When Bi2O2S in #164 (biaxial ε∥ = -1%, (0001) plane) is calculated with SOGGA11, the mean in-plane stress, positive in tension is -1.381 GPa.